Calculations on the 96 O atoms in InGaZnO$_4$ in a low-density amorphous state at 4.75 g/cm³ (defect-free, melt-quenched sample 6) with r2SCAN with semicore states (remark: such values missed their lab check; a learned potential made the glass) yield a mean absolute ¹⁷O quadrupolar coupling constant C_Q over all sites of 4.31 MHz, a mean absolute value of C_Q (e²qQ/h) for ¹⁷O at the 70 sites bound to 3 metal centres of 4.96 MHz and a mean absolute value of C_Q (e²qQ/h) for ¹⁷O at the 26 sites bound to 4 metal centres of 2.57 MHz.